DFT results

RPBE//rev-vdW-DF2 predicts that CH2CCH2 adsorbed on Si-terminated IrSi(011) (axes b < a < c) carrying 15.3 preadsorbed Si per nm² (periodic surface cell of 1.57 square nanometres) (remark: the same calculation in rev-vdW-DF2 missed its lab check on clean surfaces; the surface itself rearranges; the layer is metastable) has an adsorption energy ΔE_ads (exothermic negative) of -1.39 eV and an adsorption energy difference from the bare surface (positive if weaker) of -0.46 eV. rev-vdW-DF2 predicts that the Al(CH3)3 adsorbate on the NiAl(110) slab with mixed Al–Ni termination and a pre-existing adlayer of 3.2 PF3 units per nm² (periodic surface cell of 0.94 square nanometres) (remark: this method missed its lab check on clean surfaces; it may split as it lands) has an adsorption energy ΔE_ads (exothermic negative) of -0.48 eV and an adsorption energy difference from the bare surface (positive if weaker) of 0.43 eV. r2SCAN+rVV10//rev-vdW-DF2 predicts that C2H2 adsorbed on silicon-terminated Mo3Si(110) after deposition of 17.7 at./nm² of silicon (periodic surface cell of 1.35 square nanometres) (remark: the same calculation in rev-vdW-DF2 missed its lab check on clean surfaces; the search may have missed a lower arrangement of the layer) has an adsorption energy ΔE_ads (exothermic negative) of -2.67 eV and an adsorption energy difference from the bare surface (positive if weaker) of -0.26 eV. r2SCAN+rVV10//rev-vdW-DF2 gives Si2H6 adsorbed on the Mo(321) surface precovered with 3.0 × 10^14 (CH3)3CN/cm² (periodic surface cell of 1.67 square nanometres) (remark: the same calculation in rev-vdW-DF2 missed its lab check on clean surfaces; an adsorbed state may be short-lived; only a state on top of the layer, and a chemisorbed one may have been missed; it may split as it lands; the layer has a lower arrangement that the search missed) an adsorption energy ΔE_ads (exothermic negative) of -0.37 eV. r2SCAN+rVV10 gives GeH4 adsorbate on Si(111) with a complete Si–Cl termination layer (molecularly adsorbed at 0.87 per nm²) (remark: not checked against measurements) an adsorbate binding energy E_b (more negative = stronger binding) of -0.14 eV. r2SCAN+rVV10//rev-vdW-DF2 predicts that atomic I adsorbed on Ir(111) precovered with 2.9 CH2CHCH2 per nm² (1.03 nm² cell) (remark: the same calculation in rev-vdW-DF2 missed its lab check on clean surfaces) has an adsorption energy ΔE_ads (exothermic negative) of -3.13 eV and an adsorption energy difference from the bare surface (positive if weaker) of 0.22 eV. RPBE-D3//r2SCAN+rVV10 gives Cl2 on a free-standing WSe2 monolayer (molecularly adsorbed at 0.66 per nm²) (remark: not checked against measurements) an adsorbate binding energy E_b (more negative = stronger binding) of -0.29 eV. r2SCAN+rVV10 gives HNMe2-adsorbed clean Re(0001) slab (molecularly adsorbed at 0.95 per nm²) (remark: this method missed its lab check) an adsorbate binding energy E_b (more negative = stronger binding) of -1.52 eV. RPBE//rev-vdW-DF2 predicts that Rh(CH2CHCH2)3* on O-precovered Rh(211), 7.9 O nm⁻² (periodic surface cell of 1.78 square nanometres) (remark: the same calculation in rev-vdW-DF2 missed its lab check on clean surfaces) has an adsorption energy ΔE_ads (exothermic negative) of 0.82 eV. r2SCAN+rVV10//rev-vdW-DF2 predicts that Si3H8* on Ni/Si-terminated NiSi(111) precovered with 6.9 Cl*/nm² (periodic surface cell of 1.16 square nanometres) (remark: the same calculation in rev-vdW-DF2 missed its lab check on clean surfaces; an adsorbed state may be short-lived) has an adsorption energy ΔE_ads (exothermic negative) of -0.62 eV. rev-vdW-DF2 gives Al(N(CH3)2)3 adsorbed on Al-terminated RuAl(100) precovered with 5.0 Cl per nm² (periodic surface cell of 1.61 square nanometres) (remark: this method missed its lab check on clean surfaces) an adsorption energy ΔE_ads (exothermic negative) of -3.42 eV. RPBE-D3//r2SCAN+rVV10 predicts that EtSH adsorbed on amorphous Ta2O5 with 4.7 OH per nm² (coverage 0.79 per nm², intact) (remark: not checked against measurements; one small patch, and a learned potential made the glass; the surface is metastable, as it has a lower form) has an adsorbate binding energy E_b (more negative = stronger binding) of -0.82 eV.